Computed values

At the r2SCAN meta-GGA level, Mn2PI (Cm, no. 8) shows a magnetic moment of 0.0 Bohr magnetons per atom.